Computed values

According to SevenNet-l3i5 (machine-learned potential), In5YCa4 [#123] has an E_form of -0.49 eV atom⁻¹. According to DFT (PBEsol), the In2Pd4ZrHf (11-20) surface [#187] (8.9 Å film) has a theoretical VBM–CBM gap of 0.00 eV. At the SevenNet-l3i5 (machine-learned potential) level, a neutral chlorine monovacancy (V_Cl) in MnTlCs2Cl6 [#225] (40-atom cell, from the pure elements) shows a ΔE_f of 0.79 eV. At the WC level, Ti2TaNi [P4/mmm] shows a theoretical VBM–CBM gap of 0.00 eV. At the DFT (PBEsol) level, Cr3KCs2Te6 [#12] shows an isotropic shear modulus μ (Hill approximation) of 20.94 GPa, a Hill-averaged Young's modulus of 52.80 GPa, a maximum local spin moment of 3.076 μ_B, a mixing energy relative to CsCrTe2 and KCrTe2 in the R-3m structure of 6.902 meV atom⁻¹, a Poisson's ratio from the Hill-averaged bulk and shear moduli of 0.261 and a polycrystalline longitudinal elastic wave velocity v_l of 3.399 km/s. According to r2SCAN meta-GGA, a neutral tantalum monovacancy (V_Ta) (next to 12 Fe and 4 Ta) in Fe8Ta3Mg [#156] (36-atom cell) has an avg. 1NN radial relaxation around the defect (+ outward, − inward) of -0.033 Å and a max. displacement of host atoms of 0.138 Å. According to DFT (PBEsol), the Co3Si (100) surface [#139] (3.5 Å film) has a vacuum work function of 4.81 eV. At the DFT (PBEsol) level, Ga4NiMn7V4 [#215] (remark: doubtful) shows a magnetic moment of 0.34 μB per atom. At the DFT (PBEsol) level, a neutral tantalum monovacancy (V_Ta) (site 1 of 2) in Mo4WTa3 [#123] (32-atom cell, from the pure elements) shows a ΔE_f of 5.06 eV. At the DFT-LDA level, Pb6Pt2SrBa [#38] shows a mean density of states in a window of roughly ±0.4 eV centred on E_F of 0.405 states/eV per atom. According to MACE-MPA-0 (machine-learned potential), zirconium at the yttrium position (Zr_Y) in Sc7Y [#225] (1 in 4) has a substitution energy E_sub of -0.27 eV. At the EAM (force field) level, CoTi3 [#12] shows a mean atomic volume of 16.1 Å³/atom.